First-principles data

Ag3Au3In2 [C2, no. 5] / r²SCAN / calculated band gap: 0.00 eV
Ba2GeO4(001) slab [I4/mmm, no. 139], 12.9 Å film / LDA / ionization energy: 3.33 eV
BaCdOS(11-20) slab [P63mc, no. 186], 8.3 Å film / r2SCAN+D3(BJ) / electron affinity: 2.19 eV
B2 ScZn(110) slab, 7.0 Å film / LDA / density of states within about 0.2 eV of the Fermi level: 1.150 states/eV per atom
YRhPtSi2 [I-4m2, no. 119] / PBEsol / density of states within about 0.4 eV of the Fermi level: 0.499 states/eV per atom
LaYCo2 [Amm2], (010) surface, 4.0 Å film / PBEsol / surface energy: 1.23 J/m2
rhombohedral Bi, Sr_Bi, 1 in 32 / optB88-vdW (remark: doubtful: it includes the strain energy of another functional's geometry) / substitution energy: -0.98 eV
Mg2Pd3Sb [P-3m1] / HSEsol+SOC / density of states within about 0.2 eV of the Fermi level: 0.286 states/eV per atom